| compound | functional | remark | result | measured |
|---|---|---|---|---|
| interface between Pd(111) and HfO2(110) (polar orthorhombic hafnia type) | r²SCAN+rVV10 | this method failed a lab check: a work of adhesion's change between two substrates | work of separation 1.68 J/m²; work of adhesion (at most twice the metal's surface energy) 1.68 J/m²; contact angle 96 degrees | - |
| bcc Na(110) deposited on monoclinic Ba3As14(010) | r²SCAN+rVV10 | this method failed a lab check: work of separation | work of separation 0.57 J/m² | - |
| triclinic HfZrO4(001) [baddeleyite (001)] deposited on cubic C(100) | r²SCAN+rVV10 | - | work of separation 2.71 J/m²; shortest distance across 1.43 Å; interface dipole -1.52 eV | - |
| F-43m AlP(110) on I-42d CuAlSe2(110) | HSE06 hybrid DFT | this method missed its lab check | conduction offset (film less substrate) -0.43 eV | - |
| C2/m CuAl(001) on P4/nmm SrHCl(001) | r²SCAN+rVV10 | - | shortest distance across 2.42 Å; interface dipole 0.66 eV | - |
| YZn3/Ge(110) interface | r2SCAN meta-GGA | - | interface energy 0.24 J/m² | - |
| cubic InP(100) covered by cubic CdS(100), fit 2 | r²SCAN+rVV10 with HSE06 band edges | this method missed its lab check | conduction offset (film less substrate) 0.14 eV | the interface of CdS with InP: conduction band offset = 0.56 eV (InP's edge is the higher) |
| cubic VN(100) deposited on hexagonal Ti5Si3(10-10) | r²SCAN+rVV10 | - | work of separation 3.76 J/m²; shortest distance across 1.94 Å; contact potential -0.02 eV | - |
| Fm-3m Mg2Sn(110) on C2/c ZrMo2O8(001) | r²SCAN+rVV10 with HSE06 band edges | - | valence offset (film less substrate) 3.99 eV; conduction offset (film less substrate) -0.29 eV | - |
| interface between La(111) and α-MoB-type WB(112) | r²SCAN+rVV10 | - | work of separation 3.17 J/m²; work of adhesion (at most twice the metal's surface energy) 1.70 J/m²; contact angle 0 degrees; spacing 2.22 Å | - |
| MgGa2/6H-SiC(0001) interface | r2SCAN meta-GGA | - | interface energy 1.38 J/m² | - |
| crystalline TaTiN2 on amorphous HfO2 with 4.5 O/nm² between them | r2SCAN meta-GGA | a learned potential made the glass; this method failed its lab check | effective work function 4.830 eV | - |
| trigonal GeO2(10-10) deposited on bcc Ta(110) | r²SCAN+rVV10 | an idealized interface; this method failed its lab check | inverse interface capacitance with frozen ions -5.1 m²/F; added equivalent oxide thickness with frozen ions -1.7 Å | - |
| Fm-3m NbN(100) on I-4 ZnIn2Te4(100) | r²SCAN+rVV10 | this method failed a lab check: work of separation | work of separation 0.69 J/m² | - |
| interface between Re(0001) and TiSi-terminated Mn5Si3-type Ti5Si3(0001) | r²SCAN+rVV10 | - | spacing 1.98 Å | - |
| hexagonal BeO(11-20) covered by tetragonal NiF2(100) | r²SCAN+rVV10 with HSE06 band edges | - | valence offset (film less substrate) 0.01 eV; conduction offset (film less substrate) -3.60 eV | - |